Simulation summary

r²SCAN+rVV10 gives TiGe (Pnma) an elongation of the equilibrium crystal shape of 1.11, an equilibrium morphology flatness of 1.035, a fraction of the Wulff shape covered by the predominant {hkl} family of 42 %, a mean surface energy of the equilibrium morphology of 1.53 J m-2, a formation energy ΔE$_{f}$ for a 5 nm crystallite of -0.457 eV per atom and a degree of sphericity of the equilibrium crystal habit of 0.90.

r²SCAN predicts that Na$_{5}$Np$_{3}$O$_{12}$ (P-62m, hexagonal) has an elongation of the equilibrium crystal shape of 2.25, an equilibrium morphology flatness of 1, a fraction of the Wulff shape covered by the predominant {hkl} family of 50 %, a mean surface energy of the equilibrium morphology of 0.45 J m-2, a formation energy ΔE$_{f}$ for a 5 nm crystallite of -2.570 eV per atom and a degree of sphericity of the equilibrium crystal habit of 0.87.

r²SCAN gives Nb$_{5}$O$_{9}$Sr$_{2}$ (P4/mmm, tetragonal) an elongation of the equilibrium crystal shape of 1, an equilibrium morphology flatness of 1.15, a fraction of the Wulff shape covered by the predominant {hkl} family of 41 %, a mean surface energy of the equilibrium morphology of 1.375 J m-2, a formation energy ΔE$_{f}$ for a 5 nm crystallite of -2.641 eV per atom and a degree of sphericity of the equilibrium crystal habit of 0.89.

r²SCAN predicts that HfTi$_{3}$ (P6$_{3}$/mmc, hexagonal) has an elongation of the equilibrium crystal shape of 1.05, an equilibrium morphology flatness of 1, a fraction of the Wulff shape covered by the predominant {hkl} family of 30 %, a mean surface energy of the equilibrium morphology of 2.12 J m-2, a formation energy ΔE$_{f}$ for a 5 nm crystallite of 0.332 eV per atom and a degree of sphericity of the equilibrium crystal habit of 0.98.